We ran DFT (PBE) on the (010) surface of Na2Au2PbGe in Cm (4.6 Å film) and found that its surface formation energy is 0.37 J/m².